First-principles data

Calculations on a parallel bilayer of SnSe2 on HfSe2 sliding from AbC AbC to AbC BcA stacking (sites lettered from the bottom, anions in capitals, strained to a common lattice) with optB86b-vdW (remark: not checked against measurements) yield a lattice parameter of 3.777 Å, a shift in the vacuum electrostatic potential step, Δ(V_above − V_below) of -42.1 mV and a switchable vertical polarization in 2D (half the absolute difference in areal dipole density between the two states) of 0.186 pC/m. With r2SCAN meta-GGA, we obtain for Mo segregant at the Σ11 (113)[1-10] STGB in fcc Ir (one Ir atom replaced by solute per 0.86 nm² of GB, 2.3 Å from the boundary plane) (remark: this method missed its lab check) a segregation energy relative to a substitutional site in bulk Ir (negative = favorable segregation) of -0.04 eV. Calculations on the reaction COH* → CO* + H* on Al-terminated θ-CuAl2(001) with RPBE//rev-vdW-DF2 (remark: not checked against measurements) yield a surface reaction energy ΔE, each adsorbate in its own cell of 0.04 eV. Calculations on Ni on Al's site in wurtzite AlN [P63mc] with r2SCAN meta-GGA yield a shortest Ni–N bond length, q = -1 of 2.00 Å, a distance of the Ni atom from the lattice site, charge -1 of 0.05 Å, a shortest Ni–N bond length, q = -2 of 2.00 Å and a distance of the Ni atom from the lattice site, charge -2 of 0.30 Å. With PBEsol on r²SCAN geometries, we obtain for one impact of a neutral 25 eV Ne atom on clean (-111) surface of monoclinic HfO2 (incident along the normal, aimed at a point 0.1 Å from the highest Hf atom, on a line that passes 1.69 Å from O at the top and 0.10 Å from Hf 0.9 Å below the top, slab at 0 K, at the moment of the greatest force on the projectile) (remark: not checked against measurements; one trajectory, not a mean) a relative potential energy (reference: substrate at rest, projectile far from the surface) of 21.84 eV. Calculations on Al on Si's site in alpha-quartz SiO2 [P3221] (charge 0, spin 1/2, about C1 symmetry) with PBEsol on HSE06 geometries (remark: HSE06, which gave the structure, may spread the hole too far) yield a summed spin population Σρ(Al) of -0.01 electrons, a summed spin population Σρ(O) of 1.02 electrons and a summed spin population Σρ(Si) of -0.01 electrons. With r²SCAN+rVV10, we obtain for one V atom on free-standing pristine hexagonal bilayer SiO2 (remark: this method missed its lab check) a maximum binding energy over all sites, relative to the free atom (positive = bound) of 0.34 eV, a penetration transition-state energy vs. free atom of 0.09 eV, an energy at the most stable site relative to bulk V of 4.57 eV and a relative energy of the pass-through transition state (zero: V atom in its bulk) of 5.00 eV. Calculations on an O atom (bonded to 1 In and 3 Zn at 1.97 to 2.20 Å) in amorphous InGaZnO4 (cooled at 270 K/ps) (defect-free, quenched sample 4) with LAK on r²SCAN geometries (remark: such values missed their lab check; a learned potential made the glass) yield a nuclear quadrupole coupling constant C_Q of ¹⁷O of 2.16 MHz. With rev-vdW-DF2, we obtain for HCHO/CoSi(100) with mixed Co/Si termination (remark: this method missed its lab check on binding energies) a harmonic free energy of adsorption at 10 Pa and 200 °C of -0.20 eV, a harmonic free energy of adsorption at 10 Pa and 300 °C of 0.06 eV and a harmonic free energy of adsorption at 10 Pa and 400 °C of 0.31 eV. With PBEsol + Landauer transport, we obtain for the fcc Ir(111) – a-Ta3SiN2 – fcc Ir(111) junction, a-Ta3SiN2 melt-quenched and about 10 Å thick (lowest-energy of 3 small models, layers bottom-up, close-packed directions parallel, leads aligned) (remark: the same calculation in r2SCAN missed its lab check on sharp joins of pure metals; a learned potential made the glass) an area-specific resistance of 4.00 fΩ m², an average electron reflection coefficient of 88.5 % and an area-normalized Landauer conductance of 0.2212 ×10¹⁵ S/m². With DD-PBE0 on r²SCAN geometries, we obtain for an extra Zn atom in hydrogenated amorphous carbon (a-C:H) with 36% H (charge 0, mean over cells' lowest sites) (remark: not checked against measurements; the glass is a bond-switching model; the glass settled further in some cells) a formation energy with μ_Zn set to the energy of an isolated Zn atom of 0.74 eV. With DFT (PBEsol), we obtain for rutile TiO2 with 2 La for Ti and 1 O vacancy in 8 formula units (lowest arrangement found, (001) film at -2% biaxial strain, space group P1, the ideal rutile cell's axes a ≤ b) (remark: the same calculation in r2SCAN+rVV10 missed its lab check; the rutile cell is partly reconstructed; r2SCAN+rVV10 missed a lab check of how strain shifts anatase's soft mode; undoped rutile TiO2 comes out much too soft) an a-axis soft-mode frequency of 209 1/cm, a b-axis soft-mode frequency of 221 1/cm, an ω_soft (E ∥ c) of 120 1/cm, a fractional soft-mode contribution to ε_ion along a of 0.11, a soft-mode share of the b-axis lattice permittivity of 0.18 and a relative contribution of the soft mode to the lattice dielectric constant along c of 0.11.